First-principles data

PBEsol gives the neutral potassium vacancy (V_K) in K2NiO2 (No. 139) (under -1% of biaxial strain in the (001) plane, 25-atom cell) a mean outward shift of the defect site's first shell of neighbours of 0.224 Å and a largest shift of a host atom of 0.241 Å.
r2SCAN+rVV10 predicts that the neutral selenium vacancy (V_Se) (site 4 of 4) in Sn3PtSe8 (No. 164) (36-atom cell) has a mean outward shift of the defect site's first shell of neighbours of 0.058 Å and a largest shift of a host atom of 0.615 Å.
PBEsol gives the neutral molybdenum vacancy (V_Mo) in WMoP3As (No. 8) (36-atom cell) a mean outward shift of the defect site's first shell of neighbours of -0.053 Å and a largest shift of a host atom of 0.178 Å.
r2SCAN predicts that the neutral boron vacancy (V_B) in LaRu2Al2B (No. 123) (24-atom cell) has a mean outward shift of the defect site's first shell of neighbours of 0.087 Å and a largest shift of a host atom of 0.128 Å.